DFT results

neutral H atom interacting with a neutral Na atom in vacuum, lowest electronic state found, relative to the separate atoms; scalar-relativistic Hartree-Fock (remark: not checked against measurements); E_int at R = 0.25 Å 182.7 eV; E_int at R = 0.3 Å 120.8 eV; E_int at R = 0.35 Å 83.17 eV; E_int at R = 0.4 Å 59.51 eV; E_int at R = 0.45 Å 44.19 eV; E_int at R = 0.5 Å 34.00 eV
neutral Nb atom interacting with a neutral Hg atom in vacuum, lowest electronic state found, relative to the separate atoms; scalar-relativistic ωB97M-V (remark: not checked against measurements); E_int at R = 2.4 Å 0.472 eV; E_int at R = 2.6 Å -0.058 eV; E_int at R = 2.8 Å -0.243 eV
neutral He atom interacting with a neutral Be atom in vacuum, lowest electronic state found, relative to the separate atoms; scalar-relativistic LDA (remark: not checked against measurements); E_int at R = 0.25 Å 180.3 eV; E_int at R = 0.3 Å 130.5 eV; E_int at R = 0.35 Å 96.61 eV; E_int at R = 0.4 Å 72.40 eV; E_int at R = 0.45 Å 54.70 eV; E_int at R = 0.5 Å 41.60 eV
neutral B atom interacting with a neutral W atom in vacuum, lowest electronic state found, relative to the separate atoms; scalar-relativistic LDA (remark: not checked against measurements; lacks spin-orbit coupling, which matters here); E_int at R = 1.3 Å 4.743 eV; E_int at R = 1.4 Å 0.752 eV; E_int at R = 1.5 Å -1.634 eV; E_int at R = 1.6 Å -2.830 eV; E_int at R = 1.8 Å -3.987 eV
an isolated pair of neutral Sc and Hf atoms, lowest electronic state found, relative to the separate atoms; scalar-relativistic LDA (remark: not checked against measurements; lacks spin-orbit coupling, which matters here); E_int at R = 1.6 Å 5.336 eV; E_int at R = 1.8 Å -0.079 eV; E_int at R = 2 Å -2.189 eV; E_int at R = 2.2 Å -2.711 eV
an isolated pair of neutral Ar and Tc atoms, lowest electronic state found, relative to the separate atoms; scalar-relativistic PBE0 (remark: not checked against measurements); E_int at R = 1.2 Å 51.37 eV; E_int at R = 1.3 Å 34.40 eV; E_int at R = 1.4 Å 23.19 eV; E_int at R = 1.5 Å 15.68 eV; E_int at R = 1.6 Å 10.64 eV; E_int at R = 1.8 Å 5.022 eV
an isolated pair of neutral Be and I atoms, lowest electronic state found, relative to the separate atoms; scalar-relativistic CCSD(T) (remark: not checked against measurements); E_int at R = 0.125 Å 9673.7 eV; E_int at R = 0.15 Å 7067.6 eV; E_int at R = 0.2 Å 4174.0 eV; E_int at R = 0.25 Å 2632.9 eV; E_int at R = 0.35 Å 1206.8 eV; E_int at R = 0.4 Å 873.0 eV
neutral Zr atom interacting with a neutral Ag atom in vacuum, lowest electronic state found, relative to the separate atoms; scalar-relativistic r2SCAN (remark: not checked against measurements; r2SCAN's free Zr atom has a configuration that isn't the lowest in CCSD(T)); E_int at R = 1.8 Å 5.397 eV; E_int at R = 2 Å 1.361 eV; E_int at R = 2.2 Å -0.521 eV; E_int at R = 2.4 Å -1.357 eV
neutral C atom interacting with a neutral Zr atom in vacuum, lowest electronic state found, relative to the separate atoms; scalar-relativistic CCSD(T) (remark: not checked against measurements); E_int at R = 0.4 Å 981.3 eV; E_int at R = 0.45 Å 710.2 eV; E_int at R = 0.5 Å 527.4 eV; E_int at R = 0.6 Å 307.2 eV; E_int at R = 0.7 Å 183.0 eV; E_int at R = 0.8 Å 107.8 eV
an isolated pair of neutral Ne and Br atoms, lowest electronic state found, relative to the separate atoms; scalar-relativistic r2SCAN (remark: not checked against measurements); E_int at R = 1 Å 56.17 eV; E_int at R = 1.1 Å 36.33 eV; E_int at R = 1.2 Å 24.40 eV; E_int at R = 1.3 Å 16.89 eV; E_int at R = 1.4 Å 11.87 eV; E_int at R = 1.5 Å 8.342 eV
neutral Ne atom interacting with a neutral Cs atom in vacuum, lowest electronic state found, relative to the separate atoms; scalar-relativistic Hartree-Fock (remark: not checked against measurements); E_int at R = 0.6 Å 628.9 eV; E_int at R = 0.7 Å 394.7 eV; E_int at R = 0.8 Å 246.8 eV; E_int at R = 0.9 Å 153.3 eV; E_int at R = 1 Å 97.36 eV; E_int at R = 1.1 Å 64.02 eV
neutral Be atom interacting with a neutral Mg atom in vacuum, lowest electronic state found, relative to the separate atoms; scalar-relativistic ωB97M-V (remark: not checked against measurements); E_int at R = 1.2 Å 12.63 eV; E_int at R = 1.3 Å 10.02 eV; E_int at R = 1.4 Å 8.009 eV; E_int at R = 1.5 Å 6.455 eV; E_int at R = 1.6 Å 5.036 eV; E_int at R = 1.8 Å 3.129 eV